Computed values

Within our DFT code (LDA), TiN on 2.5 nm HfO2 and 0.5 nm SiO2, oxygen plane with 2 N, contact plane with 2 Sc is found to have a threshold voltage of -0.209 V, a log10 of the gate leakage of -3.46 A/cm², a channel charge of 15.5 10¹²/cm², an effective work function of 4.00 eV and a work of separation of 7.50 J/m².
Within VASP (PBE), MoC deposited on a bilayer of 2.5-nm-thick HfO2 atop 0.7-nm-thick SiO2, with 2 Sc incorporated in the capping plane is found to have a threshold voltage of 0.342 V, a log10 of the gate leakage of -7.34 A/cm², a channel charge of 4.68 10¹²/cm² and an effective work function of 4.56 eV.
Within VASP (PBE), TiC/HfO2 (2.1 nm)/SiO2 (0.7 nm) gate stack with 3 vacancies in the oxygen plane and 4 in the contact plane is found to have a threshold voltage of 0.858 V, a log10 of the gate leakage of -10.4 A/cm², a channel charge of 0.0016 10¹²/cm² and an effective work function of 5.07 eV.
Within our DFT code (r²SCAN), the HfN/HfO2 (2.83 nm)/SiO2 (0.5 nm) gate stack with 1 Al in the cap plane and 2 C plus 1 N in the oxygen plane is found to have a threshold voltage of 0.262 V, a log10 of the gate leakage of -7.24 A/cm², a channel charge of 6.55 10¹²/cm² and an effective work function of 4.47 eV.